Simulation summary

formula	space group	case	theory	remark	γ_surf [J/m²]
(111)-oriented monoclinic Li4BaSrCaSi2N6 surface	C2, monoclinic	-	r²SCAN	-	0.95
Li4Cu2AlSn2BS10	P2221	(510) surface	r²SCAN	-	0.51
(010)-oriented orthorhombic TaNi2Ru surface	Ama2, orthorhombic	NM calculation	r²SCAN	-	2.57
TaNbO5	I41md	(001) surface	r²SCAN	may be polar	0.86
(010)-oriented triclinic Si3O3(PO4)2 surface	P-1, triclinic	-	r2SCAN+rVV10	-	0.58
ScTiNiSi2	C2/m	(001) surface, no spin	r²SCAN	-	1.59
(10-12)-oriented trigonal Mn2GeO6 surface	P-31m, trigonal	-	r²SCAN	-	1.50
(110)-oriented monoclinic Na2MgSiSe4 surface	C2, monoclinic	-	r²SCAN	perhaps lowered by a distortion	0.49
(10-1)-oriented monoclinic NaGdPd14S16 surface	C2, monoclinic	-	r²SCAN	-	0.93
(101)-oriented orthorhombic CaRh3Si2 surface	Imma, orthorhombic	-	r²SCAN	-	1.75
(101)-oriented orthorhombic LiZn5Ti12O30 surface	Amm2, orthorhombic	-	r²SCAN	-	0.93
NbIn4	Im-3m	(110) surface	r²SCAN	-	0.75
(100)-oriented monoclinic NaAg2Mg2Ga3S8 surface	Pc, monoclinic	-	r²SCAN	-	0.48
Sc2B3C	Pmma	(010) surface	r²SCAN	-	3.23
Pd5Cu2Ga	P4/mmm	(312) surface	r²SCAN	-	1.61
(11-21)-oriented hexagonal Ca3SnO surface	P63/mmc, hexagonal	-	r²SCAN	-	0.94